First-principles data

hydroxylated α-cristobalite SiO<sub>2</sub>(101) (single silanols, 4.9 OH/nm²), band of the Hf-O stretch of OH bonded to Hf and Zr (one mode per cell) at the reacting site after the step Zr-O-H* + HfCl4 → Zr-O-HfCl3* + HCl (earlier: ZrCl4 binds at O-H and loses Cl as HCl, then H2O replaces the grafted group's Cl with OH, releasing HCl (three times)), A<sub>cell</sub> = 1.6 nm² by DFT-PBEsol (remark: such values missed their lab check in r2SCAN+rVV10; the product may have lower forms; less sure, as it couples to atoms that were held) -> harmonic vibrational wavenumber ν̃ 395 cm-1
a-Si<sub>3</sub>N<sub>4</sub> surface model with NH<sub>2</sub> and NH terminations (areal densities of 4.3 and 4.3 nm⁻², respectively), loss peak (mostly the symmetric N-H stretch of NH2 bonded to Si) in the infrared difference spectrum (after less before, reacting groups only, field normal to the surface, 20 cm-1 line width) of the step N-H* + HfCl4 → N-HfCl3* + HCl, A<sub>cell</sub> = 1.2 nm² by r²SCAN+rVV10 (remark: such values missed their lab check in r2SCAN+rVV10; one small patch, and a learned potential made the glass; the product may have lower forms) -> harmonic vibrational wavenumber ν̃ 3471 cm-1
otherwise clean Si(001)-(2×1) surface, band of the wag of SiH2 bonded to two Ge (one mode per cell) at the reacting site before the step SiH2* → SiH* + H* (bridging neighbouring atoms of two dimers in one row (Ge and Ge)), A<sub>cell</sub> = 2.4 nm² by DFT-PBEsol -> harmonic vibrational wavenumber ν̃ 599 cm-1